lutetium(III) sulfide (space group R-3c, no. 167), temperature: 300, mass of: Lu, mass: 90.0
functional: Boltzmann equation in the hybrid HSE06, with Lu's mass set to 90
mean lattice thermal conductivity at 300 K by the Boltzmann equation in HSE06, with one element's mass changed: 6.84 W/(m K)
lattice thermal conductivity in its best direction at 300 K by the Boltzmann equation in HSE06, with one element's mass changed: 7.85 W/(m K)
lattice thermal conductivity in its worst direction at 300 K by the Boltzmann equation in HSE06, with one element's mass changed: 6.33 W/(m K)
ratio of the best direction's lattice thermal conductivity to the worst's at 300 K by the Boltzmann equation in HSE06, with one element's mass changed: 1.24
mean lattice thermal conductivity with one isotope of each element at 300 K by the Boltzmann equation in HSE06, with one element's mass changed: 6.85 W/(m K)
mean width of the phonons, as a share of their frequency, at 300 K by the Boltzmann equation in HSE06, with one element's mass changed: 1.53 %

Ba2(O2)F2 (space group C2/m, no. 12)
functional: DFT (r2SCAN)
density: 5.29 g/cm³
energy above competing phases: 18 meV/atom
cohesive energy: 5.04 eV/atom

K3Nb8O10F4 (space group P4mm)
functional: G₀W₀@r²SCAN
narrowing of the bands at the Fermi level by G0W0 from r2SCAN: -8 %
occupied bandwidth by G0W0 from r2SCAN: 9.02 eV
quasiparticle weight Z at the Fermi level by G0W0 from r2SCAN: 0.653

PbSi3Te4 (space group Pm-3m, no. 221)
functional: hybrid DFT (HSE06)
theoretical band gap: 0.00 eV

Y3GaO6 (space group Cmc2_1, no. 36)
functional: a photodiode's simulation (drift-diffusion, with HSE06's gap and carriers and r²SCAN's spectrum)
bandwidth-efficiency product: 0.00 GHz
quantum efficiency at 850 nm: 0.00 %

Y3RuI3 (space group P2_1/m, no. 11)
functional: Meep, on r²SCAN
wire-grid extinction ratio at 365 nm: 16.3 dB
wire-grid transmittance at 365 nm: 70 %

BaMn6O12 (space group C2/m, no. 12)
functional: hybrid DFT (HSE06)
theoretical band gap: 1.86 eV

Mo2AlC MAX phase
functional: isotropic Eliashberg theory in r²SCAN
superconducting temperature by isotropic Eliashberg theory: 0.3 K

AlV2O6 (space group P2_1, no. 4), temperature: 300
functional: Boltzmann equation in the hybrid HSE06
remark: without scattering by spins
mean lattice thermal conductivity in HSE06 at 300 K: 6.99 W/(m K)
lattice thermal conductivity in its worst direction at 300 K by the Boltzmann equation in HSE06: 5.58 W/(m K)
ratio of the best direction's lattice thermal conductivity to the worst's at 300 K by the Boltzmann equation in HSE06: 1.75

Cd2Sn2Sb3As (space group C2, no. 5)
functional: r²SCAN+rVV10
density: 5.73 g/cm³
energy above competing phases: 9 meV/atom
cohesive energy: 2.71 eV/atom

Lu6Zn23 (space group Fm-3m, no. 225)
functional: DFT (r2SCAN)
shear modulus: 49 GPa
Young's modulus: 125 GPa

Li3CuS2 (space group Ibam, no. 72)
functional: rev-vdW-DF2
net magnetic moment: 0.00 μB per atom

In5P3S3 (space group Pmm2, no. 25)
functional: r²SCAN's bands fitted to HSE06's (with spin-orbit coupling)
band gap of the bands used, in HSE06 with spin-orbit coupling: 1.70 eV

aluminium selenide (space group R-3m, no. 166)
functional: DFT (r2SCAN)
electron-phonon coupling λ with 0.1 electrons per atom in r2SCAN: 0.27
logarithmic mean energy of the phonons that couple with 0.1 electrons per atom in r2SCAN: 15.3 meV
superconducting temperature by anisotropic theory with 0.1 electrons per atom in r2SCAN: 0.0 K
superconducting temperature with 0.1 electrons per atom in r2SCAN: 0.0 K

BaTb2O4 (space group Pnma, no. 62)
functional: hybrid DFT (HSE06)
remark: 4f levels left out
theoretical band gap: 4.72 eV

ScMgIn (space group P63/mmc)
functional: isotropic Eliashberg theory in r²SCAN
superconducting temperature by isotropic Eliashberg theory: 0.0 K

Rb2Cd3In (space group Pmma, no. 51)
functional: DFT (r2SCAN)
spin polarisation of the current, negative for the minority spin: 0.00 %
lowest plasma frequency of any direction: 2.90 eV
highest plasma frequency of any direction: 3.66 eV
resistivity times mean free path: 30.2 10⁻¹⁶ Ω m²
resistivity times mean free path, along the best axis: 22.9 10⁻¹⁶ Ω m²
resistivity times mean free path, along the worst axis: 36.8 10⁻¹⁶ Ω m²

GaNbO4 (space group C2/m)
functional: DFT (r2SCAN)
density: 5.04 g/cm³
energy above competing phases: -11 meV/atom
cohesive energy: 6.00 eV/atom

LiV2F7 (space group C2/c, no. 15)
functional: Boltzmann equation in r²SCAN
remark: without scattering by spins
ratio of the best direction's lattice thermal conductivity to the worst's at 300 K by the Boltzmann equation in r2SCAN: 3.17
lattice thermal conductivity in its worst direction at 300 K by the Boltzmann equation in r2SCAN: 1.85 W/(m K)
mean lattice thermal conductivity in r2SCAN at 300 K: 3.84 W/(m K)

cubic indium germanate
functional: r²SCANh
static dielectric constant: 19.5

AgZnPS4 (space group Pna2_1, no. 33)
functional: DFT (r2SCAN)
density: 3.77 g/cm³
energy above competing phases: -11 meV/atom
cohesive energy: 3.26 eV/atom
expt.: density 3.829 g/cm³ (orthorhombic, calculated from X-ray cell)

Ba3ZnO4 (space group R-3c), temperature: 900, bands: hse06, carriers: holes, doping: 19
functional: phonons at Γ and the response to a field (r²SCAN+rVV10)
static permittivity, as AMSET was given it: 20.7
polar phonon's effective energy: 47 meV

CaPbTi2O6 (space group Pmc2_1, no. 26)
functional: DFT (PBEsol)
volume: 11.7 Å³ per atom

MgCd2ZnTe4 (102) surface (space group I-42m, no. 121)
functional: DFT (r2SCAN)
ionization potential: 5.65 eV

CdS2O3·2H2O (space group P2_1/c, no. 14)
functional: r²SCAN+D4
shear modulus: 13 GPa
Young's modulus: 35 GPa

Ho2Pt8B (140) surface (space group Amm2, no. 38)
functional: DFT (r2SCAN)
surface energy: 1.58 J/m²

Mg3Ga2P4 (space group C2/c)
functional: r²SCAN+rVV10
density: 3.11 g/cm³
energy above competing phases: 130 meV/atom
cohesive energy: 3.40 eV/atom

barium zinc tungstate (space group Fm-3m, no. 225)
functional: G₀W₀@r²SCAN
theoretical excess of the least direct gap over the band gap by G0W0, before the exciton: 0.06 eV

Mg4CuIn (space group I422, no. 97)
functional: DFT (r2SCAN)
root-mean-square Fermi velocity: 9.01 10⁵ m/s
plasma frequency along a: 6.56 eV
plasma frequency along b: 6.56 eV
plasma frequency along c: 6.12 eV

BaSrCoN2 (space group C2/m), (20-1) surface
functional: DFT (r2SCAN)
surface energy: 0.32 J/m²

Ba2Sn (111) surface (space group Pnma, no. 62)
functional: r²SCAN+rVV10
surface energy: 0.58 J/m²

SrMg2As2 (space group P-3m1, no. 164)
functional: G₀W₀@r²SCAN
theoretical excess of the least direct gap over the band gap by G0W0, before the exciton: 0.28 eV